Simulation summary

- hexagonal Zr6GaAl (space group P-6m2): vdW-DF-cx enthalpy of formation -0.32 eV per atom
- cubic MgY3O (space group Pm-3m): r2SCAN meta-GGA enthalpy of formation -1.33 eV per atom
- monoclinic ScGe2InSeS4 (space group Cm): optB86b-vdW (remark: doubtful: it includes the strain energy of another functional's geometry) enthalpy of formation -0.83 eV per atom
- tetragonal TiCu4Al3 (space group P4/mmm): r2SCAN+SOC enthalpy of formation -0.27 eV per atom
- orthorhombic Y2PdNiAl4 (space group Amm2): r2SCAN meta-GGA enthalpy of formation -0.76 eV per atom
- monoclinic Ba2Bi2O2S3 (space group C2/m): r2SCAN meta-GGA enthalpy of formation -1.73 eV per atom
- tetragonal Cu4As (space group I4/m): WC (remark: doubtful: it includes the strain energy of another functional's geometry) enthalpy of formation 0.04 eV per atom
- tetragonal SrAgSi (space group I-4m2): PET-MAD-S 1.6 (machine-learned potential) enthalpy of formation -0.39 eV per atom
- NbNiAl2 (space group Pmmn): DFT (PBEsol) enthalpy of formation -0.37 eV per atom
- tetragonal LaNiRuGe2 (space group I-4m2): MACE-MPA-0 (machine-learned potential) enthalpy of formation -0.66 eV per atom
- rhombohedral NaGeCl3 (space group R3c): r2SCAN+D3(BJ)-ATM enthalpy of formation -1.41 eV per atom
- Mo3GaC2 (space group P63/mmc): r2SCAN meta-GGA enthalpy of formation -0.06 eV per atom
- MoAlOCl4 (space group C2/m): HSE06 hybrid DFT (remark: doubtful: it includes the strain energy of another functional's geometry) enthalpy of formation -1.19 eV per atom
- tetragonal TaV5Rh2 (space group P-4m2): r2SCAN+SOC (remark: doubtful: it includes the strain energy of another functional's geometry) enthalpy of formation -0.34 eV per atom
- tetragonal Cu2VS4 (space group P-42m): optB88-vdW enthalpy of formation -0.70 eV per atom
- orthorhombic Sn2HfSiO8 (space group Cmmm): DFT-LDA (remark: doubtful: it includes the strain energy of another functional's geometry) enthalpy of formation -2.65 eV per atom
- Au6TeSe6 (space group R-3m): r2SCAN meta-GGA enthalpy of formation 0.12 eV per atom
- orthorhombic Ti2MoSi6 (space group C222): DFT (PBEsol) enthalpy of formation -0.66 eV per atom
- Ca2PbCl6 (space group C2/m): revTPSS (remark: doubtful: it includes the strain energy of another functional's geometry) enthalpy of formation -2.02 eV per atom
- orthorhombic KScTi2O6 (space group Imm2): revTPSS (remark: doubtful: it includes the strain energy of another functional's geometry) enthalpy of formation -2.91 eV per atom
- tetragonal Sc3SiN (space group P4/mbm): HSE06 hybrid DFT enthalpy of formation -1.21 eV per atom
- rhombohedral CuScSi2O6 (space group R32): DFT (PBEsol) enthalpy of formation -2.39 eV per atom
- tetragonal Ga4PAs2Sb (space group I-42m): WC enthalpy of formation -0.28 eV per atom
- triclinic SnPbGeCSi8 (space group P1): DFT (PBEsol) enthalpy of formation 0.24 eV per atom